crystal & symmetry & system & method & remark & result \\
\hline
orthorhombic tridymite (SiO$_{2}$) & C222$_{1}$, #20 & uniaxially strained by -1% along [010] & GGA-PBE & - & energy relative to the unstrained cell 0.346 meV/atom; uniaxial stress, positive in tension -0.697 GPa \\
V2NbC3 & P-3m1 & - & MACE-MPA-0 (machine-learned potential) & - & volume 10 Å³ per atom \\
ordered Zr$_{0.5}$Ti$_{0.5}$Ge & Pmma, #51 & biaxially strained by +2% in the (001) plane & GGA-PBE & - & density of states within about 0.4 eV of the Fermi level 0.596 states/eV per atom; energy relative to the unstrained cell 8.443 meV/atom; mean in-plane stress, positive in tension 3.454 GPa \\
SnGeSb4Te8 & - & sheet & HSE03 & doubtful: the k-points may have missed a band edge, or a crossing of bands & calculated band gap 0.7 eV \\